DFT results

According to r²SCAN, Sc2GeTe4 (C2/m) has a r2SCAN high-frequency relative permittivity of 13.55. According to r²SCAN, CsLiCdTe₂ (#119) has a r2SCAN high-frequency relative permittivity of 5.37. According to r²SCAN, CaGe₃Se₄ (#160) has a r2SCAN high-frequency relative permittivity of 15.65. At the r²SCAN level, CuGa5Se4S4 (P-42m) shows a r2SCAN high-frequency relative permittivity of 6.94. According to r²SCAN, AgMgGaTe₃ (#8) has a r2SCAN high-frequency relative permittivity of 7.96. According to r²SCAN, Mg3CdS4 (P-43m) has a r2SCAN high-frequency relative permittivity of 4.14. According to r²SCAN, VBO₄ (#20) has a r2SCAN high-frequency relative permittivity of 3.47. At the r²SCAN level, CdSe (#186) shows a r2SCAN high-frequency relative permittivity of 6.53. Measurements on CdSe (wurtzite, P63mc) find an electronic permittivity of 5.8. At the r²SCAN level, Al₂Te₃ (#9) shows a r2SCAN high-frequency relative permittivity of 7.15. According to r²SCAN, MgHgSi₂As₄ (#82) has a r2SCAN high-frequency relative permittivity of 11.53. At the r²SCAN level, Zn₂GeS₄ (#121) shows a r2SCAN high-frequency relative permittivity of 5.52. At the r²SCAN level, pyrite-type GeN₂ shows a r2SCAN high-frequency relative permittivity of 6.65.